DFT results

hexagonal titanium sulfide (TiS2) in P63/mmc, -1.5% [0001] uniaxial strain, lateral dimensions fixed | GFN1-xTB (tight binding) (remark: doubtful: it relaxed to a cell whose proportions differ from the given one's by over 8%; without LO-TO splitting) | top optical phonon 369 cm-1
cubic Ti-Ni-Al compound TiNi4Al in F-43m | MACE-MPA-0 (machine-learned potential) (remark: without LO-TO splitting) | top optical phonon 374 cm-1
orthorhombic ordered In0.5Ga0.5N in Pmc21 | GGA-PBEsol (remark: without LO-TO splitting) | top optical phonon 646 cm-1
CsCl-type LaHg, +3% isotropic strain within the (001) plane | CHGNet 0.3.0 (machine-learned potential) (remark: without LO-TO splitting) | top optical phonon 60 cm-1